{"compound": "O vacancy near the interface of SiO2 on a Si0.75Ge0.25(110) layer strained to the Si lattice", "system": "4.3 Å into the amorphous SiO2 from interface 1, at a site bonded to 2 Si", "method": "r2SCAN", "remark": "one site in one model; shallow levels aren't counted", "stable charge across the gap of Si0.75Ge0.25 [e]": 0.00}
{"compound": "C on Si's site near the interface of pseudomorphic Si0.75Ge0.25 on Si(001)", "system": "3.4 Å into the Si0.75Ge0.25 from interface 1", "method": "r2SCAN", "remark": "one site in one model; shallow levels aren't counted", "stable charge across the gap of Si0.75Ge0.25 [e]": 0.00}